First-principles data

| crystal | case | functional | remark | result |
|---|---|---|---|---|
| Si(100)-2×1 with the dangling bond of every dimer atom saturated by one F | etch step (*Ge)(*Si)(*SiF)SiF + HF(g) → (*Si)(*SiF)SiF2 + *GeH (HF breaking the Si-Ge back bond; Ge in place of one of the site's Si neighbours), 1.18 nm² surface cell | HSE06-D3(BJ)//r²SCAN+rVV10 with a ωB97M-V cluster correction | not checked against measurements | adsorption energy E_ads before reaction (negative = exothermic) -0.33 eV; reaction energy from separated reactants to product -0.57 eV |
| low-cristobalite SiO2(101) carrying 4.9 single (Q³) SiOH groups per 100 Å² | reaction O-SiH2(NEt2)* + NH2 → O-SiH2(NEtCHMe)* + NH3 (hydrogen abstraction by a radical; following O-H* + SiH2(NEt2)2 → O-SiH2(NEt2)* + HNEt2; the grafted Si is bonded to one O of the surface), 1.63 nm² supercell | HSE06-D3(BJ)//r²SCAN+rVV10 | not checked against measurements; no other adsorption site was searched | adsorption energy E_ads of the reactant (negative = exothermic) -0.13 eV |